Calculated properties

We ran r2SCAN on 4H-ZnSe in P63mc (at 300 K) and found that its median mean free path of heat carriers is 120 nm, its median group velocity of heat-carrying phonons is 2.2 km s⁻¹ and its median relaxation time τ of the heat carriers is 56 ps.
We ran r2SCAN on Ba$_{2}$TiSnO$_{6}$ in Fm$\bar{3}$m, No. 225 (at 300 K) and found that its median mean free path of heat carriers is 42 nm, its median group velocity of heat-carrying phonons is 3.3 km s⁻¹ and its median relaxation time τ of the heat carriers is 9.5 ps.
When MnTiO3 in R3c (at 600 K) is calculated with r2SCAN+U, the median mean free path of heat carriers is 16 nm, the median group velocity of heat-carrying phonons is 3.9 km s⁻¹ and the median relaxation time τ of the heat carriers is 3.1 ps.
We ran r2SCAN on BaCa(SeO$_{4}$)$_{2}$ in R$\bar{3}$, No. 148 (at 300 K) and found that its median mean free path of heat carriers is 6.8 nm, its median group velocity of heat-carrying phonons is 2.2 km s⁻¹ and its median relaxation time τ of the heat carriers is 2.9 ps.
When Li$_{2}$SrGeS$_{4}$ in I$\bar{4}$2m, No. 121 (at 300 K) is calculated with r2SCAN, the median mean free path of heat carriers is 21 nm, the median group velocity of heat-carrying phonons is 2.6 km s⁻¹ and the median relaxation time τ of the heat carriers is 8.0 ps.
We ran r2SCAN on Ni$_{3}$B in Pnma, No. 62 (at 300 K) and found that its median mean free path of heat carriers is 22 nm, its median group velocity of heat-carrying phonons is 3.0 km s⁻¹ and its median relaxation time τ of the heat carriers is 6.3 ps.
We ran r2SCAN on KCuZrS$_{3}$ in Cmcm, No. 63 (at 300 K) and found that its median mean free path of heat carriers is 12 nm, its median group velocity of heat-carrying phonons is 2.6 km s⁻¹ and its median relaxation time τ of the heat carriers is 5.5 ps.
When kesterite Cu2ZnGeS4 in I-4 (at 300 K) is calculated with r2SCAN, the median mean free path of heat carriers is 160 nm, the median group velocity of heat-carrying phonons is 2.7 km s⁻¹ and the median relaxation time τ of the heat carriers is 50 ps.
We ran r2SCAN on Cu$_{3}$TaTe$_{2}$S$_{2}$ in Cmm2, No. 35 (at 600 K) and found that its median mean free path of heat carriers is 32 nm, its median group velocity of heat-carrying phonons is 1.8 km s⁻¹ and its median relaxation time τ of the heat carriers is 17 ps.
When BaSi$_{2}$As$_{2}$ in P4$_{2}$mc, No. 105 (at 600 K) is calculated with r2SCAN+rVV10, the median mean free path of heat carriers is 33 nm, the median group velocity of heat-carrying phonons is 2.5 km s⁻¹ and the median relaxation time τ of the heat carriers is 12 ps.
We ran r2SCAN on Ca$_{2}$VO$_{4}$Cl in Pbcm, No. 57 (at 600 K) and found that its median mean free path of heat carriers is 2.6 nm, its median group velocity of heat-carrying phonons is 2.4 km s⁻¹ and its median relaxation time τ of the heat carriers is 1.1 ps.
We ran r2SCAN on CaSeO$_{3}$ in Pnma, No. 62 (at 600 K) and found that its median mean free path of heat carriers is 8.9 nm, its median group velocity of heat-carrying phonons is 2.5 km s⁻¹ and its median relaxation time τ of the heat carriers is 3.2 ps.